{"formula": "YZrAl4", "sg": "F-43m", "xc": "DFT (PBEsol)", "average DOS within approximately ±0.2 eV of the Fermi level [states/eV per atom]": 0.371}
{"formula": "CaPt3P", "sg": "I4mm", "xc": "optB88-vdW", "average DOS within approximately ±0.2 eV of the Fermi level [states/eV per atom]": 0.603}
{"formula": "CaPdRuSi2", "sg": "I-4m2", "xc": "rSCAN", "average DOS within approximately ±0.2 eV of the Fermi level [states/eV per atom]": 0.322}
{"formula": "RuRh4Al5", "sg": "P4/m", "xc": "HSE12s+SOC", "average DOS within approximately ±0.2 eV of the Fermi level [states/eV per atom]": 0.126}
{"formula": "Hf2OSe", "sg": "P6_3/mmc", "xc": "HSE06 hybrid DFT", "average DOS within approximately ±0.2 eV of the Fermi level [states/eV per atom]": 0.190}
{"formula": "MgHf2C", "sg": "R3m", "xc": "WC", "average DOS within approximately ±0.2 eV of the Fermi level [states/eV per atom]": 0.621, "average electron speed at the Fermi level [10⁵ m/s]": 3.229}
{"formula": "Rh5Ir", "sg": "P4/mmm", "xc": "rSCAN", "average DOS within approximately ±0.2 eV of the Fermi level [states/eV per atom]": 1.182}
{"formula": "TiVS2Se2", "sg": "P-3m1", "xc": "revTPSS", "average DOS within approximately ±0.2 eV of the Fermi level [states/eV per atom]": 0.357, "spin polarisation near the Fermi level [%]": 15.59, "largest local spin magnetic moment μ_spin [Bohr magnetons]": 0.940}
{"formula": "RuB2", "sg": "Pmmn", "case": "+1% biaxial strain in the (100) plane", "xc": "vdW-DF3-opt1", "average DOS within approximately ±0.2 eV of the Fermi level [states/eV per atom]": 0.207, "energy difference ΔE with respect to the unstrained lattice [meV per atom]": 3.481, "mean in-plane stress (negative in compression) [GPa]": 6.568}
{"formula": "BaCuSi", "sg": "P-6m2", "xc": "HSE12", "average DOS within approximately ±0.2 eV of the Fermi level [states/eV per atom]": 0.347, "average electron speed at the Fermi level [10⁵ m/s]": 7.231}
{"formula": "Y2ZnPt3", "sg": "R-3m", "xc": "HSE06 hybrid DFT", "average DOS within approximately ±0.2 eV of the Fermi level [states/eV per atom]": 0.375, "G_Hill [GPa]": 56.22, "Hill-averaged Young's modulus [GPa]": 149.3, "elastic tensor component C11 [GPa]": 268.0, "elastic tensor component C12 [GPa]": 75.94, "elastic tensor component C13 [GPa]": 89.28}
{"formula": "La3YBi4", "sg": "Cmmm", "xc": "WC", "average DOS within approximately ±0.2 eV of the Fermi level [states/eV per atom]": 0.145}
{"formula": "Sr2AlO4", "sg": "I4/mmm", "xc": "HSE06 hybrid DFT", "remark": "doubtful: the average over energy may be far from the value at the Fermi level itself, and can even change the other way", "average DOS within approximately ±0.2 eV of the Fermi level [states/eV per atom]": 0.666}
{"formula": "GdYIr3Ga", "sg": "R3m", "case": "at 8 GPa", "xc": "r2SCAN+SOC", "average DOS within approximately ±0.2 eV of the Fermi level [states/eV per atom]": 0.532, "largest local spin magnetic moment μ_spin [Bohr magnetons]": 6.794, "maximum absolute local orbital moment [Bohr magnetons]": 0.011}
{"formula": "Sc3Se2S2", "sg": "C2/m", "case": "under biaxial strain of +2% in the (001) plane", "xc": "r2SCAN+SOC", "average DOS within approximately ±0.2 eV of the Fermi level [states/eV per atom]": 0.311}
{"formula": "B4N2PAs", "sg": "P3m1", "xc": "WC", "average DOS within approximately ±0.2 eV of the Fermi level [states/eV per atom]": 0.021}
{"formula": "CaPtPb2O6", "sg": "Cmmm", "xc": "DFT-LDA", "remark": "doubtful: the average over energy may be far from the value at the Fermi level itself, and can even change the other way", "average DOS within approximately ±0.2 eV of the Fermi level [states/eV per atom]": 0.308}
{"formula": "Gd3ScO", "sg": "Pm-3m", "case": "at 6 gigapascals", "xc": "AM05+U", "remark": "not the ground state", "average DOS within approximately ±0.2 eV of the Fermi level [states/eV per atom]": 0.836, "spin polarisation near the Fermi level [%]": -16.76, "largest local spin magnetic moment μ_spin [Bohr magnetons]": 6.993}
{"formula": "Hf3ZrC2N2", "sg": "Pmm2", "xc": "optB88-vdW", "average DOS within approximately ±0.2 eV of the Fermi level [states/eV per atom]": 0.193}
{"formula": "MoRu2", "sg": "P6_3/mmc", "xc": "rSCAN", "average DOS within approximately ±0.2 eV of the Fermi level [states/eV per atom]": 0.924}
{"formula": "Y3AlN", "sg": "Pm-3m", "xc": "TM", "average DOS within approximately ±0.2 eV of the Fermi level [states/eV per atom]": 0.406}
{"formula": "TaIr5", "sg": "Cmmm", "case": "under biaxial strain of +1.5% in the (001) plane", "xc": "r2SCAN meta-GGA", "average DOS within approximately ±0.2 eV of the Fermi level [states/eV per atom]": 0.587, "energy difference ΔE with respect to the unstrained lattice [meV per atom]": 12.62, "mean in-plane stress (negative in compression) [GPa]": 8.754}
{"formula": "WPd3", "sg": "I4/mmm", "case": "at 5 gigapascals", "xc": "r2SCAN meta-GGA", "average DOS within approximately ±0.2 eV of the Fermi level [states/eV per atom]": 0.603, "average electron speed at the Fermi level [10⁵ m/s]": 4.255}
{"formula": "Pd4CuIn3", "sg": "P4/mmm", "xc": "r2SCAN meta-GGA", "average DOS within approximately ±0.2 eV of the Fermi level [states/eV per atom]": 0.336}